First-principles data

LaZnPb intermetallic in P6<sub>3</sub>/mmc was studied in DFT-r2SCAN, where its formation energy from the elements equals -0.66 eV atom⁻¹. cesium tungsten chloride (CsWCl<sub>6</sub>) in C2/c was studied in DFT-r2SCAN, where its formation energy from the elements equals -1.44 eV atom⁻¹. Within DFT-r2SCAN, Co<sub>14</sub>Pd intermetallic in P4<sub>2</sub>/mnm is found to have a formation energy from the elements of 0.11 eV atom⁻¹. Zr2Si in P-62m was studied in DFT-r2SCAN, where its formation energy from the elements equals -0.77 eV atom⁻¹. When Zr2Si (I4/mcm) is measured, the formation enthalpy is -0.724 eV/atom (298 K). Within DFT-HSE06, Y<sub>2</sub>CS in R-3m is found to have a formation energy from the elements of -1.46 eV atom⁻¹. iron gallium selenide (Fe<sub>2</sub>Ga<sub>2</sub>Se<sub>5</sub>) in P-3m1 was studied in r2SCAN+rVV10, where its formation energy from the elements equals -0.48 eV atom⁻¹. Within r2SCAN+rVV10, Hf3Se4 in I4132 is found to have a formation energy from the elements of -1.27 eV atom⁻¹. Sr<sub>3</sub>SiO<sub>5</sub> in I4/mcm was studied in r2SCAN+rVV10, where its formation energy from the elements equals -3.28 eV atom⁻¹.